RuSn2 (space group I4/mcm, No. 140), Au atom occupying a Sn lattice site (Au_{Sn}), site fraction 1/16
functional: DFT (PBEsol)
substitution energy: 0.93 eV

V6IrNi (space group Pm-3, No. 200), Co atom occupying a Ni lattice site (Co_{Ni}), site fraction 1/4
functional: DFT (PBEsol)
substitution energy: -0.16 eV

GaAlNP (space group Pmc21), O substituting for N, 1 in 8
functional: DFT (PBEsol)
substitution energy: -1.88 eV

Nb2Mo2C3 (space group C2/m, No. 12), Hf atom occupying a Nb lattice site (Hf_{Nb}), site fraction 1/8
functional: HSE06 hybrid DFT
substitution energy: -0.81 eV